First-principles data

## clean monoclinic HfO2(001) slab, Cl atom (bonded to Hf of the surface; accepting an H bond from O) of reacted HCl (split into Cl (on Hf) and H (on O)), coverage 0.95 per nm²
r2SCAN+rVV10 results
remark: the surface is metastable, as it has a lower form; other products may be lower
bond length Cl-Hf (to the surface): 2.41 Å
hydrogen-bond length from H to its acceptor (accepted from O): 2.40 Å
height above the adsorbate-free surface's top heavy atom: 0.9 Å

## amorphous Al2O3 with 7.2 OH per nm², surface O atom (bonded to 3 Al; accepting an H bond from O; 2.9 Å below the adsorbate-free surface's top heavy atom) beside intact adsorbed InMe3, coverage 0.90 per nm²
r2SCAN ΔSCF on r2SCAN+rVV10 geometries results
remark: its lab check passed, but had no case like this; one small patch, and a learned potential made the glass; the surface is metastable, as it has a lower form; at best metastable, as a reacted form is lower; a bond of the surface opens
core-level O 1s binding energy (from the vacuum level of the adsorbate-free surface, calibrated to one measured line): 536.04 eV
core-level O 1s binding-energy shift (relative to the substrate's own line): 0.01 eV
initial-state part of the O 1s shift (relative to the substrate's own line): -0.04 eV
final-state (screening) part of the O 1s shift (relative to the substrate's own line): 0.05 eV

## the reaction C6H6* → cyclo[CCHCHCHCHCH]* + H* on Al-terminated γ-TiAl(110)
optB88-vdW//rev-vdW-DF2 results
remark: the same calculation in rev-vdW-DF2 missed its lab check
activation barrier from the adsorbed reactant: 1.43 eV
energy of the transition state relative to the gas-phase reactant: 0.87 eV

## β-silicon nitride (P63/m), substitutional Re on the Si site (Re_Si), in its lowest form at each charge
DD-r2SCAN results
remark: not checked against measurements
relaxation volume (charge 0): 7.9 Å³

## the reaction Ti(NH3)F4* → TiF4* + NH3* on N/Ti-terminated TiN(100)
harmonic transition-state theory on RPBE//rev-vdW-DF2 results
log10 of the forward rate constant in s⁻¹ (200 °C): 1.0
log10 of the forward rate constant in s⁻¹ (300 °C): 3.1
log10 of the forward rate constant in s⁻¹ (400 °C): 4.6

## perovskite-phase BaTiO3, (110) film at +2% biaxial strain, space group Cm, pseudocubic axes a ≤ b
r2SCAN+rVV10 results
remark: not checked against measurements
lattice constant a: 4.028 Å
lattice constant b: 4.028 Å
lattice constant c: 4.086 Å
volume per formula unit: 66.26 Å³
mean bond angle at the anions that join octahedra: 170.4 degrees
largest deviation of a cell angle from 90°: 1.7 degrees

## bare monoclinic ZrO2(-111)
HSE06 ΔSCF on r2SCAN+rVV10 geometries results
remark: its lab check passed, but had no case like this
core-level O 1s binding energy (interior line, about 4 Å deep, from the vacuum level, calibrated to one measured line): 535.18 eV

## amorphous InZnO_x (In/Zn = 1/1), In atom (bonded to 6 O; 3.33 Å from the defect) at interstitial H (charge -1; as a hydroxyl; nearest metals Zn at 2.7 Å, In at 2.7 Å, In at 2.8 Å, Zn at 2.8 Å and In at 3.0 Å)
HSE06 on r2SCAN geometries results
remark: such values missed their lab check, which had only other elements; a learned potential made the glass; it may ionize in a larger cell; metals trap two of the electrons, and in HSE06 such forms are almost never as stable as charge +1; includes a lasting rearrangement of the glass
quadrupole coupling C_Q of ¹¹⁵In: 268 MHz

## low-density amorphous structure of InGaZnO4 at 5.53 grams per cubic centimetre, O atom (bonded to 1 In, 1 Ga and 1 Zn at 1.82 to 2.14 Å), defect-free, quenched sample 6
HSE06 on r2SCAN geometries results
remark: such values missed their lab check; a learned potential made the glass; the sign means little, as η is near 1
quadrupole coupling C_Q of ¹⁷O: 4.90 MHz

## one In atom on free-standing monolayer 1T-TiS2 with one S vacancy in the upper face, where it lands from below
r2SCAN+rVV10 results
remark: this method missed its lab check
height above the sheet's mid-plane: -3.40 Å

## B3 aluminum phosphide, substitutional Zr on the Al site (Zr_Al), charge +1, no free-carrier scattering
r2SCAN + T-matrix and Boltzmann transport results
remark: this method missed its lab check on dopants that give free carriers; the defect's scattering is probably a little low
lattice thermal conductivity at 300 K (1e17 defects/cm³): 105 W/(m K)
lattice thermal conductivity at 300 K (1e18 defects/cm³): 101 W/(m K)
lattice thermal conductivity at 300 K (1e19 defects/cm³): 82.3 W/(m K)
lattice thermal conductivity at 300 K (1e20 defects/cm³): 43.5 W/(m K)
lattice thermal conductivity at 300 K (1e21 defects/cm³): 15.0 W/(m K)

## *BH2 → *BH + *H over Ru(0001)
RPBE//rev-vdW-DF2 results
remark: not checked against measurements
reaction energy (each species adsorbed separately): -0.07 eV

## Pca2₁ HfO2 with Lu on 6.25% and Nb on 6.25% of the cation sites, stress-free, one quasi-random Hf28Lu2Nb2O64 cell
GGA-PBEsol results
mean static permittivity (at fixed strain): 23.3
static permittivity along the long axis a (at fixed strain): 20.8
static permittivity along b (at fixed strain): 25.9
static permittivity along the polar axis c (at fixed strain): 23.1

## substrate-free 1L 2H-MoS2 with one Sb adatom
HSE results
remark: such values missed their lab check
transition level above valence band (+1/0): 0.86 eV
transition level below conduction band (+1/0): 1.36 eV
transition level relative to the vacuum level (+1/0): -5.51 eV
transition level above valence band (0/-1): 2.48 eV
transition level below conduction band (0/-1): -0.26 eV
transition level relative to the vacuum level (0/-1): -3.90 eV

## tetragonal (P42/nmc) HfO2 doped with 12.5 at.% Ce (cation basis), clamped to the polar phase's (001) plane at 0% biaxial strain, in its own lowest orientation, one quasi-random Hf28Ce4O64 cell
r2SCAN+rVV10 results
remark: not checked against measurements; the tetragonal cell is distorted, and is tetragonal only on average
mean optical permittivity: 5.03

## pyrrole adsorbed on W(110), with half a layer of O in threefold hollows (2×1), coverage 0.88 per nm², intact
r2SCAN+rVV10 results
deformation energy of the surface: 0.12 eV
deformation energy of the adsorbate: 0.12 eV
interaction energy of the deformed adsorbate and surface: -1.20 eV
nonlocal dispersion term of the adsorption energy: -0.47 eV

## polar orthorhombic (Pca21) HfO2 with Sn on 3.12% of the cation sites and uncompensated vacancies on 1.56% of the O sites, stress-free, one quasi-random Hf31SnO63 cell, single domain, axis 1 the long one and 3 along the polarization as counted from fluorite
r²SCAN results
remark: not checked against measurements
piezoelectric constant d33: -1.3 pm/V
piezoelectric constant d31: -4.0 pm/V
piezoelectric constant d32: -2.2 pm/V
piezoelectric constant d15: -3.9 pm/V
piezoelectric constant d24: 6.7 pm/V
piezoelectric constant d33,f of a clamped film (along c): -2.99 pm/V

## tetragonal (P42/nmc) Hf0.5Zr0.5O2 with Al on 6.25% of the cation sites and compensating vacancies on 1.56% of the O sites, clamped to the polar phase's (001) plane at -3% biaxial strain, in its own lowest orientation, one quasi-random Hf15Zr15Al2O63 cell
LDA results
remark: the same calculation in r2SCAN+rVV10 missed its lab check
mean static permittivity (at fixed strain): 36.2
static permittivity normal to the film (at fixed strain, with its fourfold axis along the film's normal): 19.1
lowest principal static permittivity (at fixed strain): 19.1
middle principal static permittivity (at fixed strain): 36.9
highest principal static permittivity (at fixed strain): 52.6

## adsorbed W monomer on graphene
rev-vdW-DF2 results
remark: the same calculation in r2SCAN+rVV10 missed its lab check on barriers; functionals disagree on its spin
hopping diffusion barrier in the easiest direction: 0.026 eV

## copper dialuminide (CuAl2) (I4/mcm), Mo diffusing by the vacancy mechanism, on Al's site, paired with a vacancy of Al
r²SCAN results
Bader charge of Mo (in the lowest state): -0.13 e
magnetic moment of Mo (in the lowest state): 0.94 μB
relaxation volume (in the lowest state): -13.6 Å³
shortest Mo-Al distance (in the lowest state): 2.77 Å
shortest Mo-Cu distance (in the lowest state): 3.18 Å

## low quartz (silica), substitutional N on the O site (N_O), net spin 1 μB at charge 0 and 0 μB at charge -1
r²SCAN results
mass-weighted displacement ΔQ between the charge states (0/-1): 1.68 amu^½ Å
largest displacement of an atom between the charge states (0/-1): 0.14 Å

## the aqueous reaction HF + GeH2(OH)(GeH3) → GeH4 + GeH2F(OH), undissociated molecules at 1 mol/L in pure water, no explicit solvent
LC-ωPBE-D3(BJ)/SMD//B3LYP-D4 results
remark: checked against only a few measurements; the continuum hydrates HF too weakly
Gibbs energy of reaction at 25 °C: -46.8 kJ/mol

## dissociation of gaseous MnBr(CO)2 into MnBr(CO) and CO
ωB97M-V//ωB97X-D3(BJ) results
remark: not checked against measurements
bond dissociation energy at 0 K: 0.62 eV

## gaseous AgCl(CO), name: carbonylchlorosilver
CCSD(T)//ωB97X-D3(BJ) results
remark: not checked against measurements
vertical ionization energy: 9.94 eV
adiabatic ionization energy: 9.85 eV
vertical electron affinity: 0.38 eV
adiabatic electron affinity: 0.82 eV
anion vertical detachment energy: 1.38 eV